[ωB97M-V//r2SCAN+rVV10 with a CCSD(T) cluster correction] F-covered amorphous SiO₂ (4.1 F atoms/nm²), ligand transfer F* + HCl → Cl* + HF, which hands Cl to a top Si atom (originally bonded to 3 O and 1 F), 1.45 nm² surface cell (remark: r2SCAN+rVV10 missed its lab check on barriers; one patch of a glass that a learned potential made): activation barrier (from the adsorbed state) = 2.19 eV, transition-state energy (relative to the separated reactants) = 1.92 eV, reverse barrier (from the adsorbed products) = 1.61 eV, overall barrier (largest rise from any state to a later one, desorption included) = 2.19 eV
[HSE06-D3(BJ)//r2SCAN+rVV10] Si(100)-(2×1) slab fully H-capped at the dimers, one H per dimer atom, etch step (*Si)2(*SiH)SiH + NH3(g) → (*Si)(*SiH)SiH(NH2) + *SiH (NH3 breaking the Si-Si back bond), 1.18 nm² surface cell (remark: r2SCAN+rVV10 missed its lab check on barriers; a higher saddle may lie on the way): activation barrier (from the adsorbed state) = 1.51 eV, transition-state energy (relative to the separated reactants) = 1.24 eV, reverse barrier = 0.88 eV, overall barrier (largest rise from any state to a later one) = 1.51 eV